Computed values

compound	symmetry	system	functional	remark	result	lab value
trigonal ordered In0.5Ga0.5Se	No. 156	+1.5% (0001) biaxial strain, out-of-plane dimension fixed	PBE+D3(BJ)	doubtful: the gap is so narrow that the bands may be inverted	harmonic mean of the directional hole effective masses 0.104 m₀	-
rhombohedral Cd2PI	No. 160	-	mBJ	doubtful	harmonic mean of the directional hole effective masses 0.282 m₀	-
NaBCl4	Cmcm	-	AM05	-	harmonic mean of the directional hole effective masses 2.734 m₀	-
orthorhombic ordered Ba0.5Sr0.5ZrO3	No. 38	biaxially strained by +2% in the (001) plane	DFT-PBEsol	doubtful	harmonic mean of the directional hole effective masses 1.281 m₀	-
ferroelectric NbLiO3	No. 161	uniaxial strain ∥ [1-100]: +1%, transverse dimensions constant	DFT-PBE	-	harmonic mean of the directional hole effective masses 2.067 m₀; strain energy per atom 0.432 meV/atom; σ (uniaxial, tension positive) 1.778 GPa	-
monoclinic Ta2LuLaO8	No. 5	biaxially strained by -3.6% in the (100) plane	DFT-PBE	-	harmonic mean of the directional hole effective masses 1.969 m₀	-
orthorhombic AlBAs2	No. 24	uniaxial [001] strain of -3%	LAK	-	harmonic mean of the directional hole effective masses 0.264 m₀	-
InGa4AlP6	R3	-	DFT-PBEsol	-	harmonic mean of the directional hole effective masses 0.272 m₀	-
Ba2Al4AsP3	P21	-0.5% uniaxial strain along [100]	DFT-PBE	-	harmonic mean of the directional hole effective masses 0.678 m₀; strain energy per atom 0.110 meV/atom; σ (uniaxial, tension positive) -0.280 GPa	-
tetragonal SnTiSr2O6	No. 99	biaxially strained by +1.5% in the (001) plane	DFT (LDA)	doubtful	harmonic mean of the directional hole effective masses 1.086 m₀	-
trigonal TlKCl2	No. 164	-	DFT-PBEsol	doubtful	harmonic mean of the directional hole effective masses 1.196 m₀	-
MoS2	-	nanosheet	DFT (LDA)	-	harmonic mean of the directional hole effective masses 0.569 m₀; average two-dimensional elastic modulus E_2D 138.2 N/m	-
monoclinic ordered Mg0.5Zn0.5Se	No. 8	uniaxial [001] strain of -1.2%	DFT (LDA)	-	harmonic mean of the directional hole effective masses 0.375 m₀	-
rhombohedral ordered W0.5Mo0.5S2	No. 160	-	r2SCAN+rVV10	-	harmonic mean of the directional hole effective masses 0.627 m₀	-
orthorhombic LiSiNO	No. 29	-	DFT-PBE	-	harmonic mean of the directional hole effective masses 2.217 m₀	-
rhombohedral Co3LaB4O12	No. 155	-	revTPSS	doubtful	harmonic mean of the directional hole effective masses 2.341 m₀	-
triclinic Mo2GaLiO8	No. 2	biaxially strained by -1.2% in the (010) plane	DFT-r2SCAN	doubtful: two programs disagree under PBEsol	harmonic mean of the directional hole effective masses 5.479 m₀	-
cubic TiSnPb2O6	No. 225	biaxially strained by -2.25% in the (001) plane	r2SCAN+SOC	-	harmonic mean of the directional hole effective masses 0.485 m₀; strain energy per atom 14.28 meV/atom; mean biaxial stress (tension positive) -8.268 GPa	-
orthorhombic HfAl2BaO6	No. 44	-	DFT-PBE	-	harmonic mean of the directional hole effective masses 1.185 m₀	-
2H-SiC	-	+1.5% (0001) biaxial strain, out-of-plane dimension fixed	DFT-r2SCAN	-	harmonic mean of the directional hole effective masses 0.576 m₀; strain energy per atom 8.971 meV/atom; mean biaxial stress (tension positive) 8.971 GPa	unstrained SiC (phase not stated): hole mass 1 m_e (mean value)
monoclinic LiCsH4SO5	No. 8	biaxially strained by +3% in the (001) plane	r2SCAN+rVV10	doubtful	harmonic mean of the directional hole effective masses 3.287 m₀	-
monoclinic ZrSiO4	No. 8	-	DFT (LDA)	doubtful	harmonic mean of the directional hole effective masses 1.863 m₀	-
monoclinic ordered Sc0.5In0.25Al0.25N	No. 10	-	DFT-r2SCAN	doubtful	harmonic mean of the directional hole effective masses 0.470 m₀	-
monoclinic Zn2SO	No. 8	-	WC	-	harmonic mean of the directional hole effective masses 0.429 m₀	-